Calculated properties

silanol-terminated SiO2 (α-cristobalite, (101) face) with 4.9 single ≡Si–OH sites per nm², surface O atom (bonded to H and Si, and to Mg of the adsorbate; level with the adsorbate-free surface's top heavy atom) beside the adsorbed product of the step O-H* + MgCp2 → O-Mg(C5H5)* + CpH, surface coverage 0.61 nm⁻² by HSE06 ΔSCF on r2SCAN+rVV10 geometries (remark: its lab check passed, but had no case like this; the product may have lower forms) → core-level O 1s binding energy (from the vacuum level of the adsorbate-free surface, calibrated to one measured line) 539.68 eV, core-level O 1s binding-energy shift (relative to the substrate's own line) 1.73 eV